Computed values

According to r2SCAN meta-GGA, perovskite CaCrO<sub>3</sub> has a ρ<sub>calc</sub> of 4.45 g/cm3, an energy above the convex hull of competing phases of 31 meV per atom and an E<sub>coh</sub> of 5.50 eV atom⁻¹.
According to r2SCAN meta-GGA, Ca2Co3Fe2O10 (space group P1) has a ρ<sub>calc</sub> of 4.61 g/cm3, an energy above the convex hull of competing phases of 40 meV per atom and an E<sub>coh</sub> of 5.17 eV atom⁻¹.
At the r2SCAN meta-GGA level, TiMn<sub>2</sub> Laves phase (without spin polarization) shows a ρ<sub>calc</sub> of 7.06 g/cm3, an E<sub>coh</sub> of 3.70 eV atom⁻¹ and a density of states at the Fermi energy of 1.20 per eV per atom.
According to r2SCAN meta-GGA, iridium monoboride (IrB) (space group Cmcm) (without spin polarization) has a ρ<sub>calc</sub> of 14.67 g/cm3, an E<sub>coh</sub> of 6.92 eV atom⁻¹ and a density of states at the Fermi energy of 0.11 per eV per atom.
According to r2SCAN meta-GGA, NaMn<sub>2</sub>O<sub>4</sub> (space group Imma) has a ρ<sub>calc</sub> of 4.24 g/cm3, an energy above the convex hull of competing phases of 65 meV per atom and an E<sub>coh</sub> of 4.72 eV atom⁻¹.
According to r2SCAN+rVV10, Y(OH)Se·H<sub>2</sub>O (space group Pma2) has a ρ<sub>calc</sub> of 4.12 g/cm3, an energy above the convex hull of competing phases of 24 meV per atom and an E<sub>coh</sub> of 4.51 eV atom⁻¹.
According to r2SCAN+rVV10, TlAgHgTeSe (space group Cmc21) has a ρ<sub>calc</sub> of 8.15 g/cm3, an energy above the convex hull of competing phases of 22 meV per atom and an E<sub>coh</sub> of 2.52 eV atom⁻¹.
According to r2SCAN meta-GGA, LaRhPtGeSi (space group P4/nmm) has a ρ<sub>calc</sub> of 9.70 g/cm3, an energy above the convex hull of competing phases of -15 meV per atom, an E<sub>coh</sub> of 5.83 eV atom⁻¹ and a density of states at the Fermi energy of 0.39 per eV per atom.
According to r2SCAN+rVV10, RbBiO<sub>3</sub> (space group Pmmm) has a ρ<sub>calc</sub> of 7.14 g/cm3 and an E<sub>coh</sub> of 3.63 eV atom⁻¹.
According to r2SCAN meta-GGA, Na<sub>2</sub>CuAlP<sub>2</sub> (space group Ibam) has a ρ<sub>calc</sub> of 3.08 g/cm3 and an E<sub>coh</sub> of 3.33 eV atom⁻¹.
At the r2SCAN+U level, YFe<sub>2</sub>O<sub>4</sub> (space group P2<sub>1</sub>/m) shows a ρ<sub>calc</sub> of 4.97 g/cm3.
At the r2SCAN+D4 level, NH<sub>4</sub>PCl<sub>4</sub> (space group P2<sub>1</sub>) shows a ρ<sub>calc</sub> of 1.75 g/cm3 and an energy above the convex hull of competing phases of 31 meV per atom.
At the r2SCAN meta-GGA level, KBaZn2Ge2 (space group P-3m1) shows a ρ<sub>calc</sub> of 4.54 g/cm3, an energy above the convex hull of competing phases of 77 meV per atom and a density of states at the Fermi energy of 0.58 per eV per atom.
At the r2SCAN meta-GGA level, cobalt phosphosulfide (CoPS) (space group Pmn2<sub>1</sub>) shows a ρ<sub>calc</sub> of 5.02 g/cm3, an energy above the convex hull of competing phases of -90 meV per atom and an E<sub>coh</sub> of 4.30 eV atom⁻¹. In the lab, CoPS (pyrite-type derivative) shows a density of 5.08 g/cm³ (298 K, tetragonal, X-ray density).
According to r2SCAN meta-GGA, YPd (space group Cmcm) has a ρ<sub>calc</sub> of 7.27 g/cm3, an energy above the convex hull of competing phases of -62 meV per atom, an E<sub>coh</sub> of 5.03 eV atom⁻¹ and a density of states at the Fermi energy of 0.65 per eV per atom.
According to r2SCAN+rVV10, Hg<sub>3</sub>Te<sub>2</sub>Se (space group P3<sub>1</sub>12) has a ρ<sub>calc</sub> of 8.84 g/cm3, an energy above the convex hull of competing phases of 20 meV per atom and an E<sub>coh</sub> of 1.83 eV atom⁻¹.